{"formula": "TlTeS", "sg": "P1", "case": "(010) surface", "xc": "r2SCAN+rVV10", "surface energy [J/m²]": 0.31}
{"formula": "chalcopyrite CuAlS2", "sg": "I-42d", "case": "temperature: 900, carriers: electrons, doping: 19", "xc": "AMSET, without screening, in r2SCAN with spin-orbit coupling", "mobility of electrons at 900 K by AMSET [cm²/(V s)]": 32, "Seebeck coefficient with 10¹⁹ electrons per cm³ at 900 K by AMSET [μV/K]": -430, "peak power factor with electrons at 900 K by AMSET [μW/(cm K²)]": 27.8}
{"formula": "AgZn2AlSe4", "sg": "I-42m", "xc": "r2SCAN+rVV10", "density [g/cm³]": 5.17, "energy above competing phases [meV/atom]": 10, "cohesive energy [eV/atom]": 3.40}
{"formula": "Hg2CdS3", "sg": "Cc", "xc": "r2SCAN", "density [g/cm³]": 6.54, "energy above competing phases [meV/atom]": 24, "cohesive energy [eV/atom]": 2.22}